First-principles data

| Crystal | Symmetry | Case | Functional | Remark | Mean phonon-defect scattering rate at 0.5 THz (mass perturbation only) [ns⁻¹] | Mean phonon-defect scattering rate at 1 THz (mass perturbation only) [ns⁻¹] | Mean phonon-defect scattering rate at 1.5 THz (mass perturbation only) [ns⁻¹] | Mean phonon-defect scattering rate at 2 THz (mass perturbation only) [ns⁻¹] | Mean phonon-defect scattering rate at 3 THz (mass perturbation only) [ns⁻¹] | Mean phonon-defect scattering rate at 4 THz (mass perturbation only) [ns⁻¹] |
|---|---|---|---|---|---|---|---|---|---|---|
| ZnInGaO<sub>4</sub> | R3m | Gd<sub>Zn</sub>, ordered model, q = +1, n<sub>def</sub> = 1×10²⁰ cm⁻³, without phonon-carrier scattering | PBEsol (partly with r2SCAN force constants) + T-matrix and Boltzmann transport | the same calculation in r2SCAN missed its lab check on dopants that give free carriers; the real, disordered material conducts heat much less well | 0.012 | 0.25 | 2.2 | 22 | 51 | 33 |